Calculated properties

According to ωB97M-V/SMD//B3LYP-D4, the second intermediate in the aqueous cleavage of the Si-Ge bond of SiH(OH)2-GeH3 (a cluster model of SiGe) by HF with H3O⁺ (3 further explicit waters, etchant at 1 mol/L, its parts already together, associative path; at this point: with the bond broken and a new group on the center) has an intrinsic atomic orbital (IAO) charge on the Si center of 1.76 e, an IAO charge on the leaving Ge of -0.27 e and a Wiberg bond index of the newly formed Si–F bond of 0.63. According to ωB97M-V/SMD//B3LYP-D4, the third transition state in the aqueous cleavage of the Si-Si bond of Si(OH)-Si at a corner of a ten-atom cage cut from silicon and capped with H, as on a (111) face (a cluster model of silicon) by HF2⁻ with NH4⁺ (3 further explicit waters, etchant at 1 mol/L, its parts already together, associative path; at this point: 2 H transfers) has an intrinsic atomic orbital (IAO) charge on the Si center of 1.13 e and an IAO charge on the leaving Si of -0.15 e. According to ωB97M-V/SMD//B3LYP-D4, the second intermediate in the aqueous oxidation of the Si-Ge bond of SiH(OH)2-GeH3 (a cluster model of SiGe) by H2O2 with F⁻ (3 further explicit waters, etchant at 1 mol/L, its parts already together, multistep oxidation; at this point: with the bond broken and a new group on the center) has an intrinsic atomic orbital (IAO) charge on the Si center of 1.74 e, an IAO charge on the leaving Ge of -0.35 e and a Wiberg bond index of the newly formed Si–F bond of 0.60. According to ωB97M-V/SMD//B3LYP-D4, the second intermediate in the aqueous cleavage of the Si-Si bond of Si(OH)3-Si(SiH3)3 (a cluster model of silicon) by HF2⁻ (3 further explicit waters, etchant at 1 mol/L, associative path; at this point: with the bond broken and a new group on the center) has an intrinsic atomic orbital (IAO) charge on the Si center of 1.99 e, an IAO charge on the leaving Si of -0.52 e and a Wiberg bond index of the newly formed Si–F bond of 0.61. At the ωB97M-V/SMD//B3LYP-D4 level, the third transition state in the aqueous cleavage of the Si-P bond of SiH2(OH)-PH2 (a cluster model of phosphorus-doped silicon) by OH⁻ with N(CH3)4⁺ (3 further explicit waters, etchant at 1 mol/L, its parts already together, associative path; at this point: H transfer) shows an intrinsic atomic orbital (IAO) charge on the Si center of 1.35 e and an IAO charge on the leaving P of -0.44 e. At the ωB97M-V/SMD//B3LYP-D4 level, the second intermediate species formed when an aqueous OH⁻ ion breaks the silicon–germanium bond of the SiGe model compound Si(GeH₃)(OH)₂-GeH₃ (6 further explicit waters, etchant at 1 mol/L, associative path; at this point: with the bond broken and a new group on the center) shows an intrinsic atomic orbital (IAO) charge on the Si center of 1.55 e and an IAO charge on the leaving Ge of -0.39 e. According to ωB97M-V/SMD//B3LYP-D4, the third transition state in the aqueous cleavage of the Si-P bond of Si(OH)3-PH2 (a cluster model of phosphorus-doped silicon) by HF2⁻ (3 further explicit waters, etchant at 1 mol/L, associative path; at this point: H transfer) has an intrinsic atomic orbital (IAO) charge on the Si center of 1.97 e and an IAO charge on the leaving P of -0.48 e. According to ωB97M-V/SMD//B3LYP-D4, the second intermediate species formed when an aqueous OH⁻ ion breaks the silicon–germanium bond of the SiGe model compound Si(OH)₃-Ge(GeH₃)₃ (3 further explicit waters, etchant at 1 mol/L, associative path; at this point: with the bond broken and a new group on the center) has an intrinsic atomic orbital (IAO) charge on the Si center of 1.94 e and an IAO charge on the leaving Ge of -0.45 e. According to ωB97M-V/SMD//B3LYP-D4, the fourth intermediate in the aqueous cleavage of the Si-Ge bond of SiF3-Ge(GeH3)3 (a cluster model of SiGe) by OH⁻ (3 further explicit waters, etchant at 1 mol/L, associative path; at this point: with the bond broken and a new group on the center) has an intrinsic atomic orbital (IAO) charge on the Si center of 2.01 e and an IAO charge on the leaving Ge of -0.43 e. At the ωB97M-V/SMD//B3LYP-D4 level, the third intermediate in the aqueous cleavage of the Si-Si bond of Si(OH)F-Si on an edge of a ten-atom cage cut from silicon and capped with H, as on a (100) face (a cluster model of silicon) by acid hydrolysis with H3O⁺ (3 further explicit waters, etchant at 1 mol/L, associative path; at this point: with the bond broken and a new group on the center) shows an intrinsic atomic orbital (IAO) charge on the Si center of 1.61 e and an IAO charge on the leaving Si of -0.38 e. According to ωB97M-V/SMD//B3LYP-D4, the third transition state in the aqueous cleavage of the Si-Si bond of SiH2F-SiH3 (a cluster model of silicon) by HF2⁻ with NH4⁺ (3 further explicit waters, etchant at 1 mol/L, its parts already together, associative path; at this point: Si-O forms and 3 H transfers) has an intrinsic atomic orbital (IAO) charge on the Si center of 1.48 e, an IAO charge on the leaving Si of -0.15 e and a forming-bond Si–O Wiberg index of 0.15.